W(110) with adsorbed CH₃CH₂CHC
functional: rev-vdW-DF2
smallest bond length between C of the adsorbate and W of the surface: 2.10 angstrom
smallest bond length between H of the adsorbate and W of the surface: 2.10 angstrom
maximum C-C bond length within the adsorbate: 1.52 angstrom
intramolecular C–H bond length of the adsorbed species: 1.16 angstrom